Mg3Sb2 [P-3m1] (-3% biaxial strain in the (10-10) plane, other dimensions held) was studied in SevenNet-0+D3(BJ) (machine-learned potential), where its E$_{strain}$ equals 14.91 meV/atom and its mean in-plane normal stress in the tension-positive convention equals -3.394 GPa.